Calculated properties

r2SCAN+rVV10 gives BaSrMgSe3 (space group No. 62) a formation enthalpy of -2.05 eV/atom. r2SCAN+rVV10 predicts that Ca2SbAt (space group No. 166) has a formation enthalpy of -1.38 eV/atom. r2SCAN meta-GGA predicts that Ni2PtGe (space group No. 140) has a formation enthalpy of -0.28 eV/atom. r2SCAN meta-GGA predicts that Ni5Ir2Zn (space group No. 42) has a formation enthalpy of -0.04 eV/atom.